Simulation summary

triclinic scandium(III) telluride (Sc2Te3) in P-1, Cu(i)^× center, tellurium-rich, 30 atoms/cell by PET-OMat-S (machine-learned potential) -> ΔEf 0.49 eV
orthorhombic NbCu3S2Te2 in Cmm2 by hybrid DFT (HSE06) -> calculated largest spacing between adjacent energy levels near the Fermi level 1.701 eV, calculated gap between the highest occupied and lowest unoccupied levels 1.701 eV
rhombohedral Ni6Pd in R-3m, (11-20)-oriented surface, 5.0 Å thick film by DFT (PBEsol) -> surface energy γ 2.43 J/m^2
LaPO4 in P6222, neutral P interstitial, 36-atom cell, from the pure elements by hybrid DFT (HSE06) -> ΔEf 3.50 eV
cubic AlCoMn2 in F-43m, Mg(Mn) center (next to 4 Co and 4 Mn), substitution level 1/16 by PBEsol+DMFT -> largest long-lived d-shell local moment in the paramagnetic state 3.243 μB, instantaneous d-shell moment (maximum over sites) 3.473 μB
orthorhombic Sr2GeTe4 in Ama2, V(Ge)^× center, 28 atoms per supercell, pure elements as reference by DFT (r2SCAN) -> ΔEf 2.08 eV
monoclinic Pd4NiCo5Fe2 in Cm by PET-OMat-S (machine-learned potential) -> enthalpy of formation 0.02 eV/atom
tetragonal Ca2AsH in P4/nmm, (100)-oriented surface, 10.9 Å thick film by hybrid DFT (HSE06) -> film thickness measured between the outermost atomic centers 9.663 Å, minimum nearest-neighbour distance 2.215 Å
SrSn4 in Cmcm, (110) surface, 18.3 Å film by r2SCAN+SOC (remark: doubtful) -> DOS near EF (about ±0.2 eV) 0.468 states/eV per atom
hexagonal yttria in P-3m1, Se(O) center (6-fold site), substitution level 1/27 by DD-PBE0 -> calculated largest spacing between adjacent energy levels near the Fermi level 5.608 eV, calculated gap between the highest occupied and lowest unoccupied levels 5.608 eV; vs expt.: undoped Y2O3 (cubic, Ia-3): band gap 5.6 eV
NaYTl2Cl6 in R-3, (10-10) surface, 8.7 Å film by HISS -> EA 2.36 eV
orthorhombic Zr2Hf2CN in Cmmm, Cl(N) center, substitution level 1/4 by SG4 -> DOS near EF (about ±0.4 eV) 0.506 states/eV per atom